Computed values

formula  theory  result
hexagonal Zr(0001) on top of orthorhombic FeSe$_{2}$(010), coincidence cell 3  r2SCAN+rVV10  shortest nearest-neighbor distance across the interface 2.52 angstrom; interfacial dipole energy -0.412 eV
monoclinic HfZrO$_{4}$(001) [ferroelectric hafnia (100)] on top of pyrochlore Ca$_{2}$Ta$_{2}$O$_{7}$(100)  r2SCAN+rVV10  shortest nearest-neighbor distance across the interface 2.02 angstrom; interfacial dipole energy -0.838 eV
bcc Mo(110) on top of monoclinic SrGa$_{4}$O$_{7}$(001)  r2SCAN+rVV10  shortest nearest-neighbor distance across the interface 2.06 angstrom; interfacial dipole energy 1.02 eV
hexagonal Zr(10$\bar{1}$1) on top of rhombohedral NaLuS$_{2}$(0001), coincidence cell 2  r2SCAN+rVV10  shortest nearest-neighbor distance across the interface 2.79 angstrom; interfacial dipole energy 3.03 eV
CsCl-type ThTe(110) on top of cubic CsPbF$_{3}$(110)  r2SCAN+rVV10  shortest nearest-neighbor distance across the interface 2.16 angstrom; interfacial dipole energy -0.548 eV
tetragonal NbP(001) on top of trirutile ZnSb$_{2}$O$_{6}$(100)  r2SCAN+rVV10  shortest nearest-neighbor distance across the interface 1.87 angstrom; interfacial dipole energy -1.80 eV
P-6m2 ZrTe(10-10) on Pbam PbZrO3(001)  r2SCAN+rVV10  shortest nearest-neighbor distance across the interface 3.13 angstrom; interfacial dipole energy -0.0302 eV
hcp Tl(0001) on top of rock-salt NaI(100)  r2SCAN+rVV10  shortest nearest-neighbor distance across the interface 3.55 angstrom; interfacial dipole energy 0.316 eV
fcc Au(100) on top of cubic RuS$_{2}$(100)  r2SCAN+rVV10  shortest nearest-neighbor distance across the interface 2.39 angstrom; interfacial dipole energy 0.576 eV
I4/mcm W5Si3(101) on I-42d CuBS2(101)  r2SCAN+rVV10  shortest nearest-neighbor distance across the interface 2.33 angstrom; interfacial dipole energy 0.0903 eV
fcc Cu(111) on top of cubic Li$_{2}$Se(111)  r2SCAN+rVV10  shortest nearest-neighbor distance across the interface 2.41 angstrom; interfacial dipole energy 2.37 eV
cubic ZrMo$_{2}$(100) on top of Ruddlesden-Popper Ca$_{3}$Ti$_{2}$O$_{7}$(100)  r2SCAN+rVV10  shortest nearest-neighbor distance across the interface 2.01 angstrom; interfacial dipole energy 1.87 eV
bcc W(111) on top of hexagonal WSe$_{2}$(0001)  r2SCAN+rVV10  shortest nearest-neighbor distance across the interface 2.57 angstrom; interfacial dipole energy -0.0109 eV
fcc Cu(100) on top of orthorhombic GeAsSe(001)  r2SCAN+rVV10  shortest nearest-neighbor distance across the interface 2.41 angstrom; interfacial dipole energy -0.0639 eV
bcc Nb(110) on top of cubic CdS(110)  r2SCAN+rVV10  shortest nearest-neighbor distance across the interface 2.52 angstrom; interfacial dipole energy 0.180 eV
bcc Ta(110) on top of cubic BaS(100), coincidence cell 2  r2SCAN+rVV10  shortest nearest-neighbor distance across the interface 2.59 angstrom; interfacial dipole energy 3.07 eV
C15 LuIr$_{2}$(110) on top of fluorite CaF$_{2}$(110)  r2SCAN+rVV10  shortest nearest-neighbor distance across the interface 2.22 angstrom; interfacial dipole energy 2.31 eV
fluorite-type NiSi$_{2}$(110) on top of orthorhombic Ag$_{2}$O$_{3}$(010)  r2SCAN+rVV10  shortest nearest-neighbor distance across the interface 1.62 angstrom; interfacial dipole energy -1.56 eV
hexagonal Zr(0001) on top of cubic Na$_{2}$S(110), coincidence cell 4  r2SCAN+rVV10  shortest nearest-neighbor distance across the interface 2.61 angstrom; interfacial dipole energy 2.36 eV
fcc Cu(110) on top of monoclinic LaTaO$_{4}$(001)  r2SCAN+rVV10  shortest nearest-neighbor distance across the interface 1.90 angstrom; interfacial dipole energy 1.58 eV
cubic Fe(100) on top of tetragonal InGaSb$_{2}$(001) [zincblende (100)]  r2SCAN+rVV10  shortest nearest-neighbor distance across the interface 2.48 angstrom; interfacial dipole energy -0.582 eV
tetragonal Sn(101) on top of cubic HfB$_{12}$(111), coincidence cell 2  r2SCAN+rVV10  shortest nearest-neighbor distance across the interface 2.31 angstrom; contact potential difference (CPD) -1.70 eV
hexagonal Tc(0001) on top of tetragonal ZnSnP$_{2}$(110), coincidence cell 2  r2SCAN+rVV10  shortest nearest-neighbor distance across the interface 2.35 angstrom; interfacial dipole energy 0.362 eV
rhombohedral NiS(02$\bar{2}$1) on top of rhombohedral ZnPtF$_{6}$(01$\bar{1}$2)  r2SCAN+rVV10  shortest nearest-neighbor distance across the interface 1.87 angstrom; interfacial dipole energy -1.86 eV
Fm-3m Au(111) on Fm-3m Rb2TeCl6(111), fit 2  r2SCAN+rVV10  shortest nearest-neighbor distance across the interface 3.19 angstrom; interfacial dipole energy 0.742 eV
hexagonal WN(10$\bar{1}$0) on top of orthorhombic CaZrO$_{3}$(010), coincidence cell 2  r2SCAN+rVV10  shortest nearest-neighbor distance across the interface 2.18 angstrom; interfacial dipole energy 2.16 eV
orthorhombic ScSi(010) on top of monoclinic HfO$_{2}$(11$\bar{1}$)  r2SCAN+rVV10  shortest nearest-neighbor distance across the interface 1.99 angstrom; interfacial dipole energy -0.646 eV
cubic SrHg(110) on top of cubic LaAlO$_{3}$(110)  r2SCAN+rVV10  shortest nearest-neighbor distance across the interface 2.57 angstrom; interfacial dipole energy 0.0159 eV
I-4 ZnGa2S4(100) on I-4 Cu2ZnSnS4(100)  r2SCAN+rVV10  shortest nearest-neighbor distance across the interface 2.29 angstrom
MAX-phase Ti$_{2}$AlN(0001) on top of cubic RbCaF$_{3}$(110)  r2SCAN+rVV10  shortest nearest-neighbor distance across the interface 2.12 angstrom; interfacial dipole energy 2.40 eV
Fm-3m Pt(111) on I41/a CaWO4(112), fit 2  r2SCAN+rVV10  shortest nearest-neighbor distance across the interface 2.00 angstrom; interfacial dipole energy 0.699 eV
P63/mmc Hf(0001) on I4/mmm Ba4Sb2O(001)  r2SCAN+rVV10  shortest nearest-neighbor distance across the interface 2.97 angstrom; interfacial dipole energy 2.25 eV